PET-OMat-S (machine-learned potential) run on tetragonal TiIrO4 (I-4m2, #119), Va_Ti^{×}, 30-atom cell, from the pure elements finished: E_f = 8.22 eV
GGA-PBE run on ordered SnTe0.25S0.25Se0.5, nanosheet finished: CBM depth below vacuum = 3.41 eV